La₄Bi₃Te [Cmmm] by MS-PBEl (remark: doubtful: it includes the strain energy of another functional's geometry) -> ΔE relative to the I4/mmm configuration 2.148 meV/atom